{"compound": "bare W(110) vs. amorphous Si₃N₄ (4.3 nm⁻² NH₂, 4.3 nm⁻² NH)", "system": "initial uptake of bis(cyclopentadienyl)dimethylhafnium after the inhibitor acetylacetone (enol) (100 Pa; a layer with a one-molecule gap in each cell wherever it stays), precursor pressure of 10 Pa", "method": "transition-state theory on r²SCAN+rVV10 (no better than guessing on published processes)", "remark": "this method missed its lab check on sticking probabilities; first steps on ideal surfaces, not a film's selectivity; one patch of a glass that a learned potential made; the slab has a lower form; this approach missed its lab check on selectivity; uptake on W(110) is rough", "log10 of the uptake rate on W(110) over that on Si3N4 (150 °C)": 8.1}